We ran PET-OMat-S (machine-learned potential) on intermetallic TiCoAgCu (P4mm, tetragonal) and found that its atomic volume is 14.2 A^3/atom.
We ran DFT (PBEsol) on ZnSiPAs (Cc, monoclinic) and found that its compression modulus is 84 GPa.
We ran r²SCAN+rVV10 on beta-aluminium titanate (Cmcm, orthorhombic) and found that its calculated lowest direct band-gap energy E_dir is 3.716 eV.
We ran r2SCAN meta-GGA on intermetallic LaYPt2 (Amm2, orthorhombic) (+0.8% isotropic strain within the (001) plane) and found that its density of states within about 0.2 eV of the Fermi energy is 0.642 states/eV per atom, its Fermi velocity averaged over the Fermi surface is 4.932 10⁵ m/s, its strain energy is 1.197 meV/atom and its average in-plane stress (tensile positive) is 1.014 GPa.
When barium nickel chloride (BaNiCl6) (R-3m, rhombohedral) is calculated with PET-OMAD-S (machine-learned potential), the atomic volume is 23.3 A^3/atom.
When intermetallic LuZn2In (Fm-3m, cubic) is calculated with DFT (PBEsol), the elastic stiffness constant C44 is 29.09 GPa, the orientationally averaged ρλ figure of merit is 23.41 10⁻¹⁶ Ω m², the polycrystalline Poisson's ratio ν (Hill average) is 0.352, the polycrystalline P-wave velocity is 3.359 km s⁻¹, the speed of sound (shear waves, polycrystal) is 1.605 km s⁻¹ and the Debye temperature from elastic wave velocities is 202.5 K.
When Sn4SiGe5 (R3m, rhombohedral) (pressure: 0.5 GPa) is calculated with r2SCAN meta-GGA, the atomic volume is 27.1 A^3/atom.
We ran r2SCAN meta-GGA on LaLu3O6 (R3) (on the lattice of LaY3O6) and found that its mean nearest-neighbour (NN) spacing is 2.246 Å and its mean distance d_avg of the 6 nearest atoms from the Lu site is 2.280 Å.